Computed values

| Compound | Symmetry | Case | Method | Remark | Specific surface energy [J m⁻²] |
|---|---|---|---|---|---|
| (10-10) CSi2 surface | P-3m1, No. 164 | 8.3 Å film | non-SCC DFTB (tight binding) | - | 1.7 |
| (100) VTaO4 surface | I-4m2, No. 119 | 5.8 Å film | DFT (PBEsol) | - | 1.0 |
| (10-10) InAlAs2 surface | P-3m1, No. 164 | 10.0 Å film | DFT-LDA | doubtful: it includes the strain energy of another functional's geometry | 0.8 |
| (100) Ti2PtPdSi2 surface | Pmn2_1, No. 31 | 7.6 Å film | revTPSS | doubtful: it includes the strain energy of another functional's geometry | 2.6 |